compound; method; remark; thermochemical threshold Eth(0 K) [eV]
the gas-phase dissociative ionization e⁻ + SnMeBr3 → SnBr3 + CH3⁺ + 2 e⁻; r2SCAN-D4//ωB97X-D3(BJ); not checked against measurements; 12.62